DFT results

## Ta at the Σ9 symmetric tilt grain boundary with [11̄0] tilt axis and (221) habit plane in fcc Cu, replacing Cu at the most open boundary site, coverage of one solute atom per 0.77 nm²
r2SCAN results
remark: this method missed its lab check
energy change on moving the solute from a substitutional site in bulk Cu to the segregation site: -0.31 eV